DFT results

Ti3PbC2 (P6_3/mmc, hexagonal)
functional: r2SCAN
formation energy per atom: -0.81 eV per atom

LuSn2NbO6 (R3, rhombohedral)
functional: r2SCAN
formation energy per atom: -2.47 eV per atom

La2Hf3NTe2 (I4/mmm, tetragonal)
functional: r2SCAN
formation energy per atom: -1.29 eV per atom

Nb10Co2Pt3 (Pnnm, orthorhombic)
functional: r2SCAN
formation energy per atom: -0.35 eV per atom